Computed values

crystal; symmetry; system; theory; calculated Eg [eV]; lab value
LiBa4CuC2O10; I-42m; +1.5% uniaxial strain along [100], other dimensions held; M06-2X; 6.18; -
SrNb2S6; C2/m; -; PBEsol; 0.84; -
LiLuC2O6; R-3; +2.4% uniaxial deformation along [0001]; r2SCAN+D4; 5.22; -
SnSi2; I41/amd; -; WC; 0.00; -
In2GaAlP4; Pm; -; PBEsol+SOC; 0.88; Al0.25Ga0.25In0.5P (alloy, F-43m): band gap 2.25 eV (disordered alloy, at direct-indirect crossover composition)
CaLa2ZrO6; R3; -; HSE06; 6.02; -
Ta5ZrCN2; P3m1; -; HSE06; 0.00; -
CaTlSbBr2Cl4; C2; uniaxial strain ∥ [001]: +3%, transverse dimensions constant; DD-r2SCANH; 4.79; -